triclinic O$_7$P$_2$U (space group P1) was studied in r2SCAN+U, where its sizes of spin moments (with spin-orbit coupling, U) equals 1.58 μB and its net spin moment (with spin-orbit coupling) equals 0.95 μB per formula unit. Within r²SCAN, tetragonal CrRh$_2$Sn (space group I4/mmm) is found to have a sizes of spin moments (with spin-orbit coupling, Cr) of 3.11 μB. Within r2SCAN+rVV10, monoclinic Cs$_2$PaPuS$_4$ (space group P2/m) is found to have a sizes of spin moments (with spin-orbit coupling, Pa) of 0.97 μB, a sizes of spin moments (with spin-orbit coupling, Pu) of 4.75 μB and a net spin moment (with spin-orbit coupling) of 6.74 μB per formula unit. Within r²SCAN, orthorhombic EuNaPd$_2$Sn$_4$ (space group Amm2) is found to have a sizes of spin moments (with spin-orbit coupling, Eu) of 6.77 μB and a net spin moment (with spin-orbit coupling) of 6.94 μB per formula unit. GdY3Au4 (space group Pm) was studied in r²SCAN, where its sizes of spin moments (with spin-orbit coupling, Gd) equals 7.09 μB. Within r2SCAN+rVV10, Rb2CmBr6 (space group P-3m1) is found to have a sizes of spin moments (with spin-orbit coupling, Cm) of 6.34 μB and a net spin moment (with spin-orbit coupling) of 5.91 μB per formula unit. rhombohedral F$_2$NiPt (space group R$\bar{3}$m) was studied in r2SCAN+U+rVV10, where its sizes of spin moments (with spin-orbit coupling, Ni) equals 1.71 μB, its sizes of spin moments (with spin-orbit coupling, Pt) equals 0.41 μB and its net spin moment (with spin-orbit coupling) equals 2.40 μB per formula unit. Within r²SCAN, MnFe4Ir15 (space group P4/mmm) is found to have a sizes of spin moments (with spin-orbit coupling, Mn) of 3.39 μB and a sizes of spin moments (with spin-orbit coupling, Fe) of 3.21 μB. Na2SrPuO4 (space group P2/m) was studied in r²SCAN, where its sizes of spin moments (with spin-orbit coupling, Pu) equals 3.35 μB. Within r²SCAN, orthorhombic LiPu$_2$S$_4$Tl (space group Cmcm) is found to have a sizes of spin moments (with spin-orbit coupling, Pu) of 4.54 μB. Cs3NaOs2O8 (space group P-3m1) was studied in r²SCAN, where its sizes of spin moments (with spin-orbit coupling, Os) equals 0.63 μB and its sizes of spin moments (with spin-orbit coupling, O) equals 0.18 μB. Within r²SCAN, triclinic CdF$_8$HgNa$_2$ (space group P$\bar{1}$) is found to have a sizes of spin moments (with spin-orbit coupling, Hg) of 0.25 μB, a sizes of spin moments (with spin-orbit coupling, Cd) of 0.15 μB and a sizes of spin moments (with spin-orbit coupling, F) of 0.13 μB. Within r²SCAN, YTaFe4 (space group F-43m) is found to have a sizes of spin moments (with spin-orbit coupling, Y) of 0.36 μB, a sizes of spin moments (with spin-orbit coupling, Ta) of 1.05 μB, a sizes of spin moments (with spin-orbit coupling, Fe) of 2.53 μB and a net spin moment (with spin-orbit coupling) of 7.37 μB per formula unit. MgNiIr4Ga2 (space group P4/mmm) was studied in r²SCAN, where its sizes of spin moments (with spin-orbit coupling, Ni) equals 1.14 μB, its sizes of spin moments (with spin-orbit coupling, Ir) equals 0.24 μB and its net spin moment (with spin-orbit coupling) equals 2.05 μB per formula unit. orthorhombic GaNi$_4$Yb (space group Cmmm) was studied in r²SCAN, where its sizes of spin moments (with spin-orbit coupling, Yb) equals 0.31 μB. Within r²SCAN, tetragonal Pt$_{12}$Rh$_3$Ru (space group P4/mmm) is found to have a sizes of spin moments (with spin-orbit coupling, Ru) of 1.51 μB. Within r²SCAN, monoclinic Al$_5$Fe$_2$Hf$_4$ (space group P2/m) is found to have a sizes of spin moments (with spin-orbit coupling, Fe) of 1.38 μB and a net spin moment (with spin-orbit coupling) of 1.62 μB per formula unit. Within r²SCAN, Mn2Pd5Au5 (space group C2/m) is found to have a sizes of spin moments (with spin-orbit coupling, Mn) of 4.26 μB and a net spin moment (with spin-orbit coupling) of 9.38 μB per formula unit. Within r²SCAN, tetragonal CdFePt$_2$ (space group P4/mmm) is found to have a sizes of spin moments (with spin-orbit coupling, Fe) of 3.39 μB. VPd15Bi4 (space group P4/mmm) was studied in r²SCAN, where its sizes of spin moments (with spin-orbit coupling, V) equals 1.89 μB and its net spin moment (with spin-orbit coupling) equals 2.17 μB per formula unit. trigonal Cl$_6$KMgU (space group P$\bar{3}$1c) was studied in r2SCAN+U, where its sizes of spin moments (with spin-orbit coupling, U) equals 2.61 μB and its net spin moment (with spin-orbit coupling) equals 2.90 μB per formula unit. V3MnIr6 (space group P21/m) was studied in r²SCAN, where its sizes of spin moments (with spin-orbit coupling, Mn) equals 3.41 μB. orthorhombic Ag$_2$MnSnTe$_4$ (space group Pmn2$_1$) was studied in r2SCAN+rVV10, where its sizes of spin moments (with spin-orbit coupling, Mn) equals 4.33 μB. tetragonal Al$_2$CuNiPt$_2$Ti$_2$ (space group P$\bar{4}$m2) was studied in r²SCAN, where its sizes of spin moments (with spin-orbit coupling, Ni) equals 0.37 μB.